## InGaZnO₄ (amorphous, quench rate = 270 K/ps), In atom (with a share of the trapped electrons; neighbours O at 2.05, 2.13 and 2.18 Å; nearest metal In at 2.80 Å; 4.16 Å from the defect) at an O vacancy holding one H (charge -1; as H on metal; the missing O was bonded to 2 In and 2 Ga; nearest metals Ga at 1.8 Å, Ga at 2.3 Å, In at 2.5 Å, Zn at 3.4 Å and In at 3.5 Å)
HSE06 ΔSCF on r2SCAN geometries results
remark: not checked against measurements; a learned potential made the glass; the structure isn't a minimum in HSE06; it may ionize in a larger cell; metals trap two of the electrons, and in HSE06 such forms are almost never as stable as charge +1; includes a lasting rearrangement of the glass; without the cell's charged background, about 0.2 eV higher per unit of positive charge
XPS chemical shift ΔEb of the In 3d level relative to its mean in the defect-free film: -0.49 eV

## a-In–Ga–Zn–O with cation ratio In:Ga:Zn = 1:1:4, Zn atom (bonded to 4 O; 3.87 Å from the defect) at an O vacancy (charge +2; the missing O was bonded to 1 In, 1 Ga and 2 Zn; nearest metals Ga at 2.0 Å, Zn at 2.1 Å, Zn at 2.6 Å, In at 2.7 Å and Zn at 3.2 Å)
r2SCAN results
remark: such values missed their lab check; a learned potential made the glass; includes a lasting rearrangement of the glass
⁶⁷Zn NQCC (C_Q): -15.3 MHz
ηQ: 0.69

## rutile SnO2 (P42/mnm), W on Sn's site, charge +2, no free-carrier scattering, 1e20 defects/cm³, averaged over directions
r2SCAN + T-matrix and Boltzmann transport results
remark: this method missed its lab check on dopants that give free carriers; the change in the bonds probably reaches beyond the atoms calculated
phonon thermal conductivity at 300 K with the defect's mass mismatch but unchanged force constants: 42.0 W m-1 K-1

## wurtzite aluminum nitride, Heᵢ diffusion, path: the lowest for long-range travel along one line, charge 0
r2SCAN results
remark: not checked against measurements
diffusion barrier at -1.5% volume change under isotropic (hydrostatic) strain: 1.798 eV
diffusion barrier at +1.5% volume change under isotropic (hydrostatic) strain: 1.721 eV
hopping barrier for (001) biaxial strain of -2%: 2.038 eV
hopping barrier for (001) biaxial strain of +2%: 1.508 eV
Em under [100] uniaxial stress at -1% strain: 1.805 eV
Em under [100] uniaxial stress at +1% strain: 1.710 eV